r2SCAN+U run on La2O2(N2)(NO3)2 (#12) finished: formation energy per atom = -1.6 eV per atom
r2SCAN run on SrWBS5 (#67) finished: formation energy per atom = -0.8 eV per atom
r2SCAN run on Na4CdOF4 (P4/mmm) finished: formation energy per atom = -2.6 eV per atom
r2SCAN+U run on Ni6GeO8 (#225) finished: formation energy per atom = -1.4 eV per atom
r2SCAN run on intermetallic Pd6Bi (#166) finished: formation energy per atom = -0.1 eV per atom
r2SCAN+rVV10 run on α-GeTe (R3m) finished: formation energy per atom = 0.0 eV per atom; vs observed: formation enthalpy = -7.8 kcal/mol, or -0.169 eV/atom (298 K)
r2SCAN+U+rVV10 run on MnWO4(SeO3) (#2) finished: formation energy per atom = -1.6 eV per atom
r2SCAN run on intermetallic NiPd8In3 (#69) finished: formation energy per atom = -0.4 eV per atom
r2SCAN run on MnCrHf4Nb2N6 (#99) finished: formation energy per atom = -1.4 eV per atom
r2SCAN run on SrW5Si3 (strontium tungsten silicide) (#51) finished: formation energy per atom = -0.2 eV per atom
r2SCAN run on SrIr2As2 (strontium iridium arsenide) (#139) finished: formation energy per atom = -0.7 eV per atom
r2SCAN run on Nb16Ni8C3 (R-3m) finished: formation energy per atom = -0.3 eV per atom
r2SCAN run on intermetallic TiWSn2 (#11) finished: formation energy per atom = 0.2 eV per atom
r2SCAN+U+rVV10 run on BiTi2O5 (bismuth titanium oxide) (#2) finished: formation energy per atom = -2.7 eV per atom
r2SCAN+U run on BaFe4O7 (barium iron oxide) (#15) finished: formation energy per atom = -1.9 eV per atom
r2SCAN+rVV10 run on Ga2TeSe2 (#9) finished: formation energy per atom = -0.6 eV per atom
r2SCAN run on Ca3B2N4 (#221), spin polarization neglected finished: formation energy per atom = -1.3 eV per atom; vs observed: Ca3B2N4 (phase not stated): formation enthalpy = -1062.1 kJ/mol, or -1.2231 eV/atom (298 K, oxide melt solution calorimetry)
r2SCAN+rVV10 run on (O2)6Al12(F2)F46 (P-1) finished: formation energy per atom = -2.6 eV per atom
HSE06 run on Ac4Ni4PtHf4Sn3Sb2F10 (#156) finished: formation energy per atom = -2.5 eV per atom
r2SCAN+rVV10 run on RbZnSb (rubidium zinc antimonide) (#129) finished: formation energy per atom = -0.4 eV per atom
r2SCAN+rVV10 run on B6As (#64) finished: formation energy per atom = -0.2 eV per atom
r2SCAN+U run on Fe2Sc2OF10 (#69) finished: formation energy per atom = -3.3 eV per atom
r2SCAN run on Co2GaB (cobalt gallium boride) (#63) finished: formation energy per atom = -0.1 eV per atom
r2SCAN run on In2WO5 (indium tungsten oxide) (#14) finished: formation energy per atom = -1.9 eV per atom
r2SCAN run on intermetallic SrMoFe (#129) finished: formation energy per atom = 0.1 eV per atom
r2SCAN run on Ti3N (titanium nitride) (#180) finished: formation energy per atom = -1.0 eV per atom
r2SCAN run on TlAsO3 (#4) finished: formation energy per atom = -1.2 eV per atom
r2SCAN run on Rb2K4CdP2Te (#166) finished: formation energy per atom = -0.7 eV per atom
r2SCAN run on Co8Ge (R-3) finished: formation energy per atom = 0.0 eV per atom
r2SCAN+rVV10 run on SrAlO(AsO4) (C2/c) finished: formation energy per atom = -2.6 eV per atom
r2SCAN run on Zr2Cr3Bi (P21/m) finished: formation energy per atom = 0.0 eV per atom
r2SCAN run on LiBeP (lithium beryllium phosphide) (#186) finished: formation energy per atom = -0.6 eV per atom